ordered HfS1.75Se0.25 in Pm by PBE+D3(BJ) => density 6.343 g/cm³, average nearest-neighbor distance ⟨dNN⟩ 2.544 Å, unit-cell parameter a 6.259 Å, b lattice parameter 3.615 Å, lattice parameter c 11.77 Å, angle between the a and c axes of the conventional cell 90.04 °